DFT results

CGe3Si2Sn2 (space group Cmm2, orthorhombic)
functional: r²SCAN
bulk modulus: 81 GPa

IrRhY2 (space group P4/mmm, tetragonal), neutral Ir monovacancy (VIr), 32-atom supercell, elemental reference states
functional: r²SCAN
formation energy: 1.41 eV

FrO2Y(11-20) (space group P63/mmc, hexagonal), 7.1 Å slab
functional: HSE06
theoretical smallest direct gap: 2.750 eV

AgAuBr4Cl2Cs2 (space group I4/mmm, tetragonal)
functional: PET-OMat-S+D3(BJ) (machine-learned potential)
bulk modulus: 16 GPa

SbSiTi (space group P4/nmm, tetragonal)
functional: WC
theoretical band gap: 0.00 eV

La2PdRh2 (space group Immm, orthorhombic)
functional: HSE06
theoretical band gap: 0.00 eV

S3Se2TeZr3 (space group Cm, monoclinic), 2D form, 1 layer thick
functional: MACE-MPA-0 (machine-learned potential)
remark: doubtful: it includes the strain energy of another functional's geometry
formation energy: -1.35 eV per atom

Al2Ru3Ta(1 1 0) (space group P4/mmm, tetragonal), 4.3 Å slab
functional: HSE06
theoretical band gap: 0.00 eV

Ag9GaZn2 (space group P4/mmm, tetragonal), neutral Zn monovacancy (VZn), 24 atoms per supercell
functional: BEEF-vdW
density of states within about 0.4 eV of the Fermi level: 0.296 states/eV per atom

Al4Ga3Sr2Zn (space group P-4m2, tetragonal)
functional: HSE06
density of states within about 0.4 eV of the Fermi level: 0.199 states/eV per atom

BiS2Sb3Te4 (space group Pm, monoclinic), 2D form, 1 layer thick
functional: r²SCAN+D3(BJ)
remark: doubtful
electron affinity: 4.22 eV

Mo2NbPt(1 1 0) (space group Ama2, orthorhombic), 10.2 Å slab
functional: LDA
work function: 4.30 eV

ClF2GeRb(0 1 0) (space group P21/m, monoclinic), 12.0 Å slab
functional: HSE06
ionization energy: 6.58 eV

ordered Ba0.25Sr0.75ZrO3 (space group Pm, monoclinic), neutral O monovacancy (VO) (site 3 of 8), 40-atom supercell, elemental reference states
functional: PBEsol
formation energy: 6.67 eV

RuAl2 (space group Fddd), Fe substituting for Al, 1 in 32
functional: PBEsol
substitution energy: 2.07 eV

Chevrel-phase Mo3Se4
functional: CAM-B3LYP
remark: doubtful
theoretical widest gap near the Fermi level: 2.373 eV
observed: band gap 0 eV (Chevrel phase, a metal, no gap)